Simulation summary

RhSbS3 [No. 11], freestanding sheet, 3 monolayers
functional: HSE06+D3(BJ)
electron affinity: 4.53 eV

NiCdF4 [No. 65], (010) surface plane, film thickness 10.4 Å
functional: N12-SX
computed band gap: 3.89 eV